Calculated properties

## OH-terminated amorphous SiO2 (4.1 OH nm⁻²), reaction O-[C4H12NSi]* + AlMe3 → O-AlMe2* + [C4H12NSi]Me (AlMe3 = trimethylaluminium) at a full inhibitor layer of bis(dimethylamino)dimethylsilane (bound by SiMe2(NMe2)2 + H* → SiC4H12N* + C2H7N; 2.1 per nm²), less one molecule per cell,, 1.45 nm² cell
r2SCAN+rVV10 results
remark: not checked against measurements; one patch of a glass that a learned potential made; the reference layer relaxed to a lower form; the slab has a lower form
TS energy relative to separated reactants: 0.90 eV
reaction barrier from the adsorbed state: 2.09 eV
reaction energy from the separated reactants to the adsorbed products: -0.82 eV
reaction energy including product desorption, relative to the separated reactants: 0.17 eV

## pristine Ru(0001), reaction Ru(PhEt)(Et-chd) → Ru(PhEt)* + Et-chd* (Ru(PhEt)(Et-chd) = (1-ethyl-1,4-cyclohexadiene)(ethylbenzene)ruthenium) at a full inhibitor layer of ethanol (bound by EtOH → C2H5O* + ½ H2; 5.7 per nm²), less one molecule per cell,, 1.57 nm² cell
r2SCAN+rVV10 results
remark: not checked against measurements; the inhibitors move aside, over an unknown barrier; the top may be a constrained point on the way into the layer
TS energy relative to separated reactants: 1.02 eV
increase in TS energy caused by the inhibitor, relative to the uninhibited surface, each at its best site: 3.13 eV